DFT results

## FeAs2O6 [P-31m, No. 162]
r²SCAN+U results
calculated energy gap: 1.87 eV

## Al2GeS [I-42d, No. 122]
r²SCAN results
formation energy per atom: -0.51 eV/atom

## CaRhSb [Pnma, No. 62]
r²SCAN+rVV10 results
total magnetic moment per atom: 0.00 Bohr magnetons per atom

## NaPO2NH [R-3], face: (0 0 1)
r²SCAN results
γ_(001) for the most stable termination: 0.85 J/m2